Calculated properties

formula; case; method; remark; activation energy Ea for diffusion of the defect with charge +2 between 100 and 400 °C [eV]; Arrhenius pre-exponential of the diffusivity as log10(D0 in cm²/s), q = +2, T = 100–400 °C
V_O defect in amorphous InGaZnO4 with a low density of 4.75 g/cm³; model 2 (168 atoms/cell); HSE06 (relaxed in HSE06) + transition-state theory with r²SCAN prefactors; "a learned potential made the glass; not checked against measurements; the highest saddle's energy is only estimated"; 1.75; -0.8